| Crystal | Space group | Method | Unscreened plasma energy of free electrons [eV] | Least unscreened plasma energy over polarisations [eV] | Lowest plasmon [eV] | Sunlight absorbed by an opaque piece [%] | Daylight through a 10 nm film [%] | Width of hyperbolic range [eV] |
|---|---|---|---|---|---|---|---|---|
| Y-In compound YIn2 | Imma | r²SCAN | 4.00 | 3.62 | 12.47 | 43 | 19 | 0.00 |